DFT results

According to LDA, AsHgIZn (P3m1) has a calculated energy band gap of 0.0 eV.
At the PBE level, Ti2PBr (P-6m2) shows a density of states N(E) averaged over approximately E_F ± 0.2 eV of 0.623 states/eV per atom and a mean carrier speed at the Fermi energy of 2.231 10⁵ m/s.
According to WC, LaO₆Pb₂Ta (P4/mmm) has an average volume per atom of 16 Å³/atom.
At the PET-OMAD-S (machine-learned potential) level, Sn5C2Ge3 (I-4m2) shows a formation energy from the elements of 0.5 eV atom⁻¹.
At the PBE level, LiPdCu (Imma) (on the lattice of LiAuCu) shows a density of states N(E) averaged over approximately E_F ± 0.2 eV of 0.336 states/eV per atom.
According to EAM (force field), Co₅NiTi₄ (P4/mmm) (remark: doubtful: it relaxed to a cell whose proportions differ from the given one's by over 8%) has an average volume per atom of 14 Å³/atom.
According to PBE, palmierite-type Ba₃Nb₂O₈ has a formation energy from the elements of -2.9 eV atom⁻¹.
At the PET-OMAD-S (machine-learned potential) level, Hf₇Si₈Ta (Pmmm) shows a frequency of the lowest Γ-point optical mode (negative values denote imaginary frequencies) of -41.53 cm^-1.
At the PBEsol level, Fe₂Ni₂O (Cmmm) shows a density of states N(E) averaged over approximately E_F ± 0.2 eV of 0.696 states/eV per atom, a spin polarization ratio near the Fermi energy of -54.02 % and a largest atomic spin magnetic moment of 2.903 Bohr magnetons.
According to HSE03, a nanosheet of Se₂W (+0.5% in-plane biaxial strain) has a valence band maximum below the vacuum level of 5.4 eV.
At the MACE-MPA-0 (machine-learned potential) level, C₄NbSi₄Sn (Imm2) shows a frequency of the lowest Γ-point optical mode (negative values denote imaginary frequencies) of -77.82 cm^-1.
At the PBE level, AlMn₂Sb (P2₁) (under biaxial strain of -1.6% in the (100) plane) shows a calculated energy band gap of 0.0 eV.
At the BLYP level, Fe₄Ni (R-3m) shows a calculated energy band gap of 0.0 eV.
At the WC level, LiNiAl2 (Fm-3m) (on the lattice of LiIrAl2) shows a density of states N(E) averaged over approximately E_F ± 0.2 eV of 0.261 states/eV per atom, a mean carrier speed at the Fermi energy of 9.166 10⁵ m/s and a largest atomic spin magnetic moment of 0.000 Bohr magnetons.
At the rev-vdW-DF2 level, GeSe₆Sn₂ (P-31m) (under biaxial strain of +2.4% in the (0001) plane) (remark: without LO-TO splitting) shows a top zone-centre optical mode of 231 cm^-1.
According to r²SCAN, CuMo (P4/mmm) has a frequency of the lowest Γ-point optical mode (negative values denote imaginary frequencies) of 163.5 cm^-1.